When a pair of neutral K and Cd atoms in vacuum (cadmium projectile, potassium target at rest, energies in the laboratory system, classical scattering by the repulsive branch of the lowest state identified) is calculated with scalar-relativistic r2SCAN (remark: not checked against measurements), the S$_n$ at 388 eV is 641 eV Å², the S$_n$ at 1163 eV is 1140 eV Å², the S$_n$ at 3875 eV is 2030 eV Å² and the S$_n$ at 11625 eV is 3010 eV Å². When an isolated pair of neutral Tc and Tl atoms (lowest electronic state found, classical scattering by the repulsive part of the potential, Tc striking Tl at rest, by laboratory energy) is calculated with scalar-relativistic r2SCAN (remark: not checked against measurements), the S$_n$ at 148 eV is 365 eV Å², the S$_n$ at 444 eV is 701 eV Å², the S$_n$ at 1479 eV is 1350 eV Å² and the S$_n$ at 4437 eV is 2270 eV Å². When an isolated neutral Os–Os atom pair (lowest electronic state found, classical scattering by the repulsive part of the potential, Os striking Os at rest, by laboratory energy) is calculated with scalar-relativistic r2SCAN (remark: not checked against measurements), the S$_n$ at 200 eV is 512 eV Å², the S$_n$ at 600 eV is 1070 eV Å², the S$_n$ at 2000 eV is 2190 eV Å² and the S$_n$ at 6000 eV is 3890 eV Å². We ran scalar-relativistic r2SCAN on an isolated pair of neutral In and Au atoms (lowest electronic state found, classical scattering by the repulsive part of the potential, Au striking In at rest, by laboratory energy) (remark: not checked against measurements) and found that its S$_n$ at 272 eV is 727 eV Å², its S$_n$ at 815 eV is 1430 eV Å², its S$_n$ at 2715 eV is 2750 eV Å² and its S$_n$ at 8146 eV is 4640 eV Å². We ran scalar-relativistic r2SCAN on an isolated pair of neutral Sc and Zn atoms (lowest electronic state found, classical scattering by the repulsive part of the potential, Zn striking Sc at rest, by laboratory energy) (remark: not checked against measurements) and found that its S$_n$ at 245 eV is 408 eV Å², its S$_n$ at 736 eV is 717 eV Å², its S$_n$ at 2454 eV is 1240 eV Å² and its S$_n$ at 7363 eV is 1890 eV Å². We ran scalar-relativistic r2SCAN on a pair of neutral Br and Cs atoms in vacuum (bromine projectile, cesium target at rest, energies in the laboratory system, classical scattering by the repulsive branch of the lowest state identified) (remark: not checked against measurements) and found that its S$_n$ at 160 eV is 430 eV Å², its S$_n$ at 480 eV is 775 eV Å², its S$_n$ at 1601 eV is 1380 eV Å² and its S$_n$ at 4804 eV is 2160 eV Å². When a pair of neutral F and Tc atoms in vacuum (fluorine projectile, technetium target at rest, energies in the laboratory system, classical scattering by the repulsive branch of the lowest state identified) is calculated with scalar-relativistic r2SCAN (remark: not checked against measurements), the S$_n$ at 119 eV is 86.7 eV Å², the S$_n$ at 358 eV is 159 eV Å², the S$_n$ at 1194 eV is 278 eV Å² and the S$_n$ at 3582 eV is 384 eV Å². We ran scalar-relativistic r2SCAN on a pair of neutral Ar and Ag atoms in vacuum (silver projectile, argon target at rest, energies in the laboratory system, classical scattering by the repulsive branch of the lowest state identified) (remark: not checked against measurements) and found that its S$_n$ at 370 eV is 587 eV Å², its S$_n$ at 1110 eV is 1070 eV Å², its S$_n$ at 3700 eV is 1930 eV Å² and its S$_n$ at 11101 eV is 2830 eV Å².